HISS predicts that near-interface Ge dangling bond (back bonds: 2 Ge, 1 O) in Al2O3 on Ge(001) (0.9 Å into the Ge from interface 1, the upper (001) face of Ge against Al2O3, total charge -1, reaction: Ge-H + H in a bond of the channel → bare Ge + H2) (remark: one path at one site in one model; the reactants have a lower arrangement; not checked against measurements) has an energy of the initial state relative to the neutral dangling bond alone, H2 in the gas and an electron at the conduction edge of Ge of 0.41 eV.